Calculated properties

[r2SCAN+rVV10] a-SiO2 after densification, one CO molecule, at the minimum-energy site of one simulation cell, centre 2.85 Å from the closest atom of the guest-free glass, closest contact C···O = 2.77 Å (remark: not checked against measurements; the glass is a bond-switching model): gas insertion energy E_ins (w.r.t. the free gas, negative for binding) = -0.21 eV, zero-point correction to the dissolution energy = 0.04 eV